Computed values

At the PBE level, Zr₃CN₂ (space group P-3m1) shows a mean density of states in a window of roughly ±0.4 eV centred on EF of 0.302 states/eV per atom. According to r²SCAN+D3(BJ), a P-for-Se substitution (site 2 of 3) in TaMoSSe₃ (space group P3m1) (16.7% P doping) has a mean density of states in a window of roughly ±0.4 eV centred on EF of 0.350 states/eV per atom. According to PBEsol, a Cl-for-S substitution (site 1 of 2) in ordered PtS₀.₅Se₀.₇₅Te₀.₇₅ (space group P3m1) (25% Cl doping) has a mean density of states in a window of roughly ±0.4 eV centred on EF of 0.392 states/eV per atom. At the PBEsol level, a neutral vacant C site (next to 4 Mo and 2 W) in ordered W₀.₅Mo₀.₅C (space group Pmm2) (cell size N_atoms = 32) (remark: doubtful) shows a mean density of states in a window of roughly ±0.4 eV centred on EF of 0.265 states/eV per atom.